compound  case  functional  remark  log10 of the uptake rate on W(110) over that on Si3N4 (250 °C)  log10 of the uptake rate on W(110) over that on Si3N4 (400 °C)  log10 of the uptake rate on W(110) over that on Si3N4 (550 °C)
bare W(110) versus amorphous Si3N4 with 4.3 NH2 and 4.3 NH per nm²  initial uptake of MoF6 after the inhibitor bis(dimethylamino)dimethylsilane (100 Pa; a full layer wherever it stays), precursor at 10 Pa  transition-state theory on rev-vdW-DF2//r2SCAN+rVV10 (no better than guessing on published processes)  this method missed its lab check on sticking probabilities; first steps on ideal surfaces, not a film's selectivity; one patch of a glass that a learned potential made; the slab has a lower form; this approach missed its lab check on selectivity; uptake on W(110) may be too high  2.2  2.9  3.3